{"compound": "LiMg2Al9Sb8Te4", "space_group": "I222", "method": "HSE", "calculated band gap [eV]": 1.85}
{"compound": "N-Nb2O5", "space_group": "C2/m", "method": "HSE", "calculated band gap [eV]": 2.91, "experimental value": "Nb2O5 (amorphous): band gap = 3.4 eV"}
{"compound": "V2O5", "space_group": "P42/mbc", "method": "HSE", "calculated band gap [eV]": 2.70, "experimental value": "V2O5 (orthorhombic, Pmmn): band gap = 2.24 eV (semiconducting state, below transition temperature)"}
{"compound": "Tl4Sr8Nb11MoO39N", "space_group": "P1", "method": "r²SCANh", "calculated band gap [eV]": 1.97}
{"compound": "Bi2Sn2O7", "space_group": "P41212", "method": "r²SCAN", "calculated band gap [eV]": 3.05, "experimental value": "Bi2Sn2O7 (phase not stated): optical gap = 2.79 eV (powder, direct-transition Tauc plot, UV-vis diffuse reflectance)"}
{"compound": "CdAl4As2S4", "space_group": "C222", "method": "HSE", "calculated band gap [eV]": 2.55}
{"compound": "Li2Mg5BeIn2Te10", "space_group": "P1", "method": "HSE", "calculated band gap [eV]": 2.66}
{"compound": "CuAl2PN4", "space_group": "Pmn21", "method": "DD-r²SCANH with spin-orbit coupling", "calculated band gap [eV]": 4.48}